Computed values

DFT-r2SCAN predicts that the (101) surface of Zr5Mo (space group P4/mmm) (12.7 Å film) (remark: doubtful: the cells may differ in a second way, such as a distortion that only some of them made, so their differences needn't come from the stated change) has an electron work function of 3.36 eV.
DFT-r2SCAN gives a Ru atom occupying a Fe lattice site (Ru_Fe) in FeNiGa2 (space group P4/mmm) (1/8 substitution) (remark: doubtful: the cells may be in different spin or electronic states, so their differences needn't come from the stated change) a ΔE_sub of -2.34 eV.
PET-OMAD-S (machine-learned potential) predicts that ordered In0.6Ga0.4Te (space group I4/mmm) has a formation energy per atom of -0.25 eV atom⁻¹.
DFT-r2SCAN predicts that Ti7WO16 (space group P1) (remark: doubtful: the cell and its end members may not have kept one structure) has a mixing enthalpy with respect to P21/c TiO2 and P21/c WO2 of -10.73 meV/atom.
SCAN+rVV10 predicts that chalcopyrite CdSnSb2(110) surface (4.6 Å slab) has an E_vac − E_CBM of 4.37 eV.
DFT-r2SCAN gives a neutral Al-on-Cu antisite (site 1 of 2) in MgCu6Al (space group P-6m2) (24-atom cell) (remark: doubtful) a near-Fermi-level density of states (DOS, window half-width ≈ 0.4 eV) of 0.310 states/eV per atom.
DFT-HSE06 predicts that Y2Zn4GaAl3 (space group P-4m2) has a near-Fermi-level density of states (DOS, window half-width ≈ 0.4 eV) of 0.203 states/eV per atom.
DFT-HSE06 gives Ba4Mg5Y(110) surface (space group P4/mmm) (11.6 Å slab) a calculated band gap of 0.00 eV.
SevenNet-l3i5+D3(BJ) (machine-learned potential) gives a neutral vacant Cs site (Vac_Cs) (7-fold site) in Cs2LiPO4 (space group Cmc2_1) (relative to the pure elements, supercell of 32 atoms) a formation energy of 3.70 eV.
DFT-r2SCAN gives Sc3PtZn3Si2(10-10) surface (space group P-62m) (5.6 Å slab) a near-Fermi-level density of states (DOS, window half-width ≈ 0.2 eV) of 0.384 states/eV per atom.
LAK predicts that a neutral In-on-Ga antisite in InGa3Al2N6 (space group P31m) (36-atom cell) has a calculated max. energy gap near E_F of 2.894 eV and a calculated highest occupied to lowest unoccupied eigenvalue gap of 2.894 eV.
DFT (LDA) gives ZrMoO4(110) surface (space group I4_1/amd) (8.8 Å slab) (remark: doubtful) an E_vac − E_CBM of 3.62 eV.
DFT-PBEsol predicts that Sc4InAl3N8 (space group R3m) has a bulk modulus B_0 of 222 GPa.
DFT-r2SCAN gives BaO6Cl2 (space group Fdd2) a V/N of 17.0 Å3/atom.
DFT-PBEsol gives a neutral Si vacancy in Ta5Si3N (space group P63/mcm) (36-atom cell) a near-Fermi-level density of states (DOS, window half-width ≈ 0.4 eV) of 0.420 states/eV per atom.
r²SCAN+D3(BJ) gives Ta2S (space group P4/nmm) a near-Fermi-level density of states (DOS, window half-width ≈ 0.2 eV) of 0.524 states/eV per atom.
r²SCAN+D3(BJ)-ATM gives a neutral Ta antisite on the Nb site (Ta_Nb) in ordered Ta0.5Nb0.5W3 (space group Cmmm) (32-atom simulation cell) a near-Fermi-level density of states (DOS, window half-width ≈ 0.4 eV) of 0.391 states/eV per atom.
DFT-HSE06 predicts that a neutral vacant O site (Vac_O) (next to 1 Ti and 1 Zr) in Pb3Zr2TiO9 (space group P3m1) (30-atom simulation cell) has a calculated max. energy gap near E_F of 1.878 eV and a calculated highest occupied to lowest unoccupied eigenvalue gap of 1.183 eV.
HSEsol predicts that a (10-10) slab of CaMgAu2 (~9 Å thick, indexed on the ordered crystal's axes) has a near-Fermi-level density of states (DOS, window half-width ≈ 0.2 eV) of 0.347 states/eV per atom.
PET-OMat-S (machine-learned potential) gives a neutral Co antisite on the Ga site (Co_Ga) in Sc4Co3Ga (space group P4/mmm) (relative to the pure elements, supercell of 32 atoms) a formation energy of 0.85 eV.
DFT-r2SCAN gives Pd2CuAs (space group Fm-3m) a near-Fermi-level density of states (DOS, window half-width ≈ 0.4 eV) of 0.393 states/eV per atom.
DFT (LDA) gives the (11-20) surface of Y2CuAs2 (space group P63/mmc) (8.1 Å film) a near-Fermi-level density of states (DOS, window half-width ≈ 0.2 eV) of 0.546 states/eV per atom.
DFT-r2SCAN gives P substituting for Fe in rhombohedral BiFeO3 (space group R3c) (1 in 6) a calculated max. energy gap near E_F of 0.874 eV and a calculated highest occupied to lowest unoccupied eigenvalue gap of 0.018 eV.
DFT-HSE06 predicts that a Cu atom occupying a Ni lattice site (Cu_Ni) (16-fold site) in TaNi5 (space group F-43m) (1/20 substitution) has a near-Fermi-level density of states (DOS, window half-width ≈ 0.4 eV) of 0.456 states/eV per atom.